{"compound": "Y3AlSi2", "space_group": "Pnma", "method": "r²SCAN", "distance between the nearest aluminum and silicon atoms [Å]": 2.49, "distance between the nearest yttrium and silicon atoms [Å]": 2.90}
{"compound": "C16H12O2S2", "space_group": "P2_1/c, #14", "method": "r2SCAN+rVV10", "distance between the nearest carbon and hydrogen atoms [Å]": 1.08, "distance between the nearest carbon and oxygen atoms [Å]": 1.36, "dNN(C–C) [Å]": 1.38, "distance between the nearest carbon and sulfur atoms [Å]": 1.73}